compound; symmetry; functional; result
KCuTe (potassium copper telluride); P6₃/mmc; r2SCAN+rVV10; "lowest optical vibration at Γ 45 cm⁻¹; highest vibration at Γ, with the longitudinal shift 194 cm⁻¹"
LiInBr₄ (lithium indium bromide); I4̄; r2SCAN+rVV10; "lowest optical vibration at Γ 46 cm⁻¹; highest vibration at Γ, with the longitudinal shift 347 cm⁻¹; mean frequency of the polar vibrations 85 cm⁻¹"
YCuS2; Pnma; r2SCAN+rVV10; "lowest optical vibration at Γ 37 cm⁻¹; highest vibration at Γ, with the longitudinal shift 381 cm⁻¹"
NaSrAs (sodium strontium arsenide); P6̄2m; r2SCAN+rVV10; "lowest optical vibration at Γ 90 cm⁻¹; top vibration frequency 221 cm⁻¹"